chalcopyrite Ga0.5Al0.5N | r²SCAN | formation energy from the elements -1.12 eV per atom
tetragonal UAl4C4 [#87] | r²SCAN | crystal density 6.01 g/cm3 | cohesive energy of the solid 5.84 eV per atom | total density of states (TDOS) at EF 0.00 per eV per atom
orthorhombic Zr4BN2 [#63] | r²SCAN | net magnetic moment μ 0.00 Bohr magnetons per atom
monoclinic Lu5MgSc5SiO18 (001) [#8] | r²SCAN (remark: may be polar) | surface energy σ 1.16 J m-2
hexagonal YPd2Ga [#194] | GGA-PBEsol | atomic volume 18.2 A^3/atom
tetragonal Y3Bi2O [#129] | r²SCAN | bulk modulus B 74 GPa
monoclinic ZnV7O16 [#6] | r²SCAN | formation energy from the elements -2.50 eV per atom
monoclinic NaPrBiScO6 [#7] | HSE (remark: 4f levels left out) | theoretical direct band gap 3.70 eV